Computed values

formula & symmetry & case & theory & result \\
\hline
Hf$_{2}$Ta$_{2}$Al$_{3}$ & P6/mmm, #191 & - & r2SCAN, from the Fermi surface & mean plasma frequency 3.29 eV \\
Cu2MgSiS4 & Pmn21 & interstitial Na & r2SCAN, against HSE06's band edges & defect's donor level, below the conduction-band bottom 0.70 eV; defect's acceptor level, above the valence-band top 2.36 eV; defect's deepest level, from the nearer band edge 0.70 eV \\